DFT (r2SCAN) gives Na on Zn's site next to a vacancy of Zn in zinc-blende ZnS (F-43m) (charge -1) (remark: such values missed their lab check, which had only other elements) an initial-state S 2p core-level shift ΔEB with respect to the perfect crystal for the atom at 2.2 Å from the defect centre of 0.39 eV, an initial-state S 2p core-level binding energy shift relative to the pristine crystal, averaged over 2 atoms at 2.9 Å from the defect center (lower value of 2 inequivalent site types at that distance) of -1.22 eV, an initial-state ΔEB(S 2p) w.r.t. perfect crystal (avg. of 2 atoms at r = 2.9 Å from defect center, higher-valued of 2 site types at this r) of -1.15 eV, an initial-state Zn 2p core-level shift (CLS) in binding energy vs. pristine bulk, mean over 2 atoms 3.3 Å from the defect centre of -0.65 eV, an initial-state S 2p core-level shift ΔEB with respect to the perfect crystal for the atom at 3.6 Å from the defect centre of 0.54 eV and an initial-state S 2p core-level shift ΔEB with respect to the perfect crystal for the atom at 3.8 Å from the defect centre of -0.52 eV.